Calculated properties

r²SCAN+rVV10 gives KBaTa2O6 (Fm-3m) an incompressibility of 208 GPa.
r2SCAN gives CaZn15Si8O40 (P1) an incompressibility of 94 GPa.
r2SCAN gives La6MgSi2 (P-62m) an incompressibility of 44 GPa.
r²SCAN+U+rVV10 gives beta′-MoO3 (P21/c) an incompressibility of 46 GPa.
r2SCAN gives IrY2La (Pnma) an incompressibility of 55 GPa.
r2SCAN predicts that RhFeSb4 (P-1) has an incompressibility of 76 GPa.
r²SCAN+rVV10 gives AuY (Cmcm) an incompressibility of 93 GPa.
r²SCAN+rVV10 gives wurtzite-stannite CdCu2GeS4 (Pmn2_1) an incompressibility of 80 GPa.